First-principles data

Q: What does r²SCAN+U give for LiV(HPO4)(PO4) (Pc)?
A: The crystallographic density Dx is 3.06 g/cm3 and the decomposition energy (negative if stable) is 21 meV per atom.

Q: What does r²SCAN+U, with HSE06's ε∞ give for chromium molybdenum oxide (Cr3MoO6) (R3)?
A: The static relative permittivity is 11.

Task: estimate the derived from AMSET without the carriers' screening of phonons (r²SCAN's bands fitted to HSE06's, with spin-orbit coupling), and from the phonons' Boltzmann equation (r²SCAN+rVV10) result for Bi3Se4Br (C2/m).
Answer: maximum p-type thermoelectric figure of merit at 600 K (κL scaled from 300 K) 0.345

Task: estimate the Boltzmann equation in r²SCAN+U result for 9R-BaMnO3.
Answer: proportion of κ_lat due to intermode phonon tunnelling at 300 K (Boltzmann transport, r²SCAN+U) 5.00 % and mean phonon Γ/ω at 300 K (r2SCAN+U BTE) 1.45 %